Computed values

[GGA-PBEsol] Mg2BeHgS4 (space group No. 160): elastic Debye temperature θ_D = 265.8 K
[GGA-PBEsol] CsRbLi2Cl4 (space group No. 38): elastic Debye temperature θ_D = 200.3 K
[GGA-PBEsol] dipotassium ditelluride (space group No. 55): elastic Debye temperature θ_D = 163.9 K
[GGA-PBEsol] K3NaN4F2 (space group No. 8): elastic Debye temperature θ_D = 328.6 K
[GGA-PBEsol] Mg2CdZn2Te5 (space group No. 160): elastic Debye temperature θ_D = 185.4 K
[GGA-PBEsol] Ca2SnTe3 (space group Immm): elastic Debye temperature θ_D = 227.8 K
[GGA-PBEsol] Ti2SbS (space group No. 160): elastic Debye temperature θ_D = 440.0 K
[GGA-PBEsol] TiSi3C4 (space group No. 156): elastic Debye temperature θ_D = 766.8 K
[GGA-PBEsol] MgPbSSe (space group No. 160): elastic Debye temperature θ_D = 267.7 K
[GFN1-xTB (tight binding)] SnGe4 (space group No. 74): elastic Debye temperature θ_D = 256.0 K